DFT results

PET-OMAD-S (machine-learned potential) gives MoPd5 [P-62m] an incompressibility of 224 GPa.

LDA predicts that a neutral Pd-on-Sc antisite in Sc2PtPd [Fm-3m] (32-atom cell, from the pure elements) (remark: doubtful: it includes the strain energy of another functional's geometry) has a defect formation energy of 0.90 eV.

PBEsol+SOC gives GdP5 (001) [P21/m] (film 5.2 angstroms in thickness) a maximum atom-resolved spin moment of 6.622 Bohr magnetons and a magnitude of the largest atomic orbital magnetic moment of 0.140 Bohr magnetons.

r2SCAN+D3(BJ) gives a sheet of Hf3TiS4Se4 [Cm] (2 layers) a cleaving energy of 0.39 J/m².

PBEsol gives the point defect N_O in gadolinium nickelate [R-3c] (8.33% N-doped) a N(E) within ~0.4 eV of E_F of 0.420 states/eV per atom, a spin polarization ratio near the Fermi energy of 6.01 %, a total magnetic moment per cell of 27.86 Bohr magnetons and a maximum atom-resolved spin moment of 6.858 Bohr magnetons.

HISS predicts that Nb4W2Mo3 (11-20) [P-3m1] (film 9.0 angstroms in thickness) has a computed E_g of 0.00 eV.

SG4 predicts that HgZnSn2Sb4 [I-4] has a computed E_LUMO − E_HOMO of 0.000 eV.

PBEsol predicts that MgHfZrZn [P4mm] has an incompressibility of 82 GPa.

r2SCAN predicts that a neutral Ga vacancy (site 2 of 7) in Ga7P3AsSb3 [P1] (42-atom cell) has an average outward breathing displacement of the defect's nearest neighbours of -0.509 Å and a maximum change in position of a host atom of 2.134 Å.

r2SCAN+SOC gives WAg [Cmme] an E_f of 0.37 eV/atom.

r2SCAN+D3(BJ)-ATM predicts that a sheet of In2Ga2Se3Te [Pm] (3 layers) (remark: doubtful) has an electron affinity of 4.81 eV.

HSE06 predicts that the point defect Sr_Ba in BaPt2In [P63/mmc] (on 1 of 8 sublattice sites) (remark: doubtful) has a N(E) within ~0.4 eV of E_F of 0.323 states/eV per atom.

r2SCAN+D3(BJ) gives BaAgCuSb2 (100) [P4/nmm] (film 7.1 angstroms in thickness) a computed E_g of 0.00 eV.

HSE06 gives Au3Cu2In [Cmmm] a N(E) within ~0.4 eV of E_F of 0.236 states/eV per atom.

HSE06 predicts that Hf2MoPd (110) [P4/mmm] (film 9.3 angstroms in thickness) has a computed E_g of 0.00 eV.

r2SCAN+rVV10 gives vanadium substituting for As (6-fold site) in monoclinic diarsenic tritelluride (on 1 of 12 sublattice sites) a substitution energy of -1.25 eV.

r2SCAN+rVV10 predicts that MnSe2O5 [C2/c] has a magnetic moment of 0.62 μB/atom.

PBEsol predicts that InGaNAs [Pmm2] has a N(E) within ~0.4 eV of E_F of 0.230 states/eV per atom.

r2SCAN gives the point defect V_Au× (4-fold site) in La2AgAu3Sn4 [P-4m2] (30-atom supercell) an average outward breathing displacement of the defect's nearest neighbours of -0.217 Å and a maximum change in position of a host atom of 0.224 Å.

HISS predicts that ZrTa3Al2C2 (11-20) [P3m1] (film 4.7 angstroms in thickness) has a computed E_g of 0.00 eV.

WC gives Pd3ZnIn2 (101) [P4/mmm] (film 12.0 angstroms in thickness) a N(E) within ~0.2 eV of E_F of 0.392 states/eV per atom.

r2SCAN predicts that the point defect Ge_As (site 3 of 5) in Ga7P2As5 [Cm] (on 1 of 10 sublattice sites) has an a-axis length of 17.39 Å, a length of lattice vector b of 3.934 Å, a cell length c of 9.727 Å, an average distance from the dopant site to its 4 nearest neighbors of 2.430 Å and a per-atom volume change ΔV/V_0 of 0.131 %.

HSE06 predicts that the (100) surface of Y5Bi4Se [I4/m] (14.5 Å film) has a computed E_g of 0.00 eV.

HSE06 predicts that CaYSe2F (100) [P4/nmm] (film 5.9 angstroms in thickness) (remark: doubtful: the cell's symmetry or starting geometry may have kept it from a lower structure) has a VBM depth below vacuum of 4.97 eV.

r2SCAN+rVV10 gives ordered Hf0.5Zr0.5N (010) [C2/m] (film 7.9 angstroms in thickness) (remark: doubtful: it includes the strain energy of another functional's geometry) a surface energy per unit area of 2.94 J/m².

PBEsol predicts that KAgC2 (110) [P4/mmm] (film 9.0 angstroms in thickness) has an electron affinity of 2.84 eV.

SevenNet-l3i5 (machine-learned potential) gives the point defect V_Pt× (site 2 of 3) in Sc2Pt8As [P4/mmm] (33-atom cell, chemical potentials of the pure elements) a defect formation energy of 1.46 eV.

PBEsol gives the point defect V_P× (site 1 of 4) in In5Ga3P4As4 [R3m] (48-atom cell, chemical potentials of the pure elements) a defect formation energy of 2.44 eV.

rVV10 gives NaSnBr3 [Cmc21] an E_f of -1.34 eV/atom.

HSE06 gives the point defect Sb_P in SrAgP [P63/mmc] (on 1 of 8 sublattice sites) a computed largest energy gap near the Fermi level of 0.803 eV and a computed E_LUMO − E_HOMO of 0.803 eV.

SevenNet-l3i5 (machine-learned potential) predicts that the point defect Co_i× in MoCo3Si5 [I-4m2] (36-atom cell, chemical potentials of the pure elements) has a defect formation energy of -0.86 eV.

LDA predicts that In6P4AsSb [P3m1] has a computed E_LUMO − E_HOMO of 0.000 eV.